Crystal & Theory & Remark & Result \\
\hline
Ti(CH3)Cp2 adsorbed on Si/Ti-terminated Ti5Si3(0001) & rev-vdW-DF2 & the program warned about an electronic state; an adsorbate's ring lies on the surface, and has nearly left its metal; some starts fell apart, so it may be short-lived & shortest interfacial Ti–Si bond, adsorbate Ti to surface Si 2.62 angstrom; shortest Ti-Ti bond length at the adsorbate/surface interface 2.68 angstrom; shortest interfacial C–Ti bond, adsorbate C to surface Ti 2.22 angstrom; max. Ti-C bond length (adsorbate) 2.53 angstrom; longest carbon-carbon bond length in the adsorbate 1.55 angstrom; Ti–H bond length in the adsorbate 2.14 angstrom \\
Ti(CH3CH(CH3)O)3 adsorbed on Si/Ti-terminated C54-TiSi2(131) (axes a < b < c) & rev-vdW-DF2 & - & shortest interfacial Ti–Si bond, adsorbate Ti to surface Si 2.61 angstrom; shortest Ti-Ti bond length at the adsorbate/surface interface 3.02 angstrom; shortest interfacial O–Ti bond, adsorbate O to surface Ti 2.00 angstrom; C–C bond length in the adsorbate 1.52 angstrom; max. Ti-O bond length (adsorbate) 1.98 angstrom; max. C-O bond length (adsorbate) 1.46 angstrom \\